Simulation summary

* Li2ScIO6 [R3], vacant oxygen site, site 9b, x/a = 0.05, y/b = 0.68, z/c = 0.29: hybrid DFT (HSE06) (remark: further charges may be stable) double donor level (2+/1+) above Ev 2.02 eV, double donor level (2+/1+) below Ec 2.64 eV, donor level (1+/0) above Ev 2.13 eV, donor level (1+/0) below Ec 2.53 eV